DFT results

a near-interface In vacancy at Al2O3 on In-terminated InP(001) (depth 0.2 Å into InP from interface 1 (top cation-terminated InP(001)/Al2O3 interface), bonded to 3 O and 2 P) was studied in HISS (remark: one site in one model; a metastable level in HSE06; includes a wider rearrangement of the stack; not converged with the cell's size; the same calculation in HSE06 missed its lab check), where its transition level above valence band of InP (0/-1) equals 1.35 eV.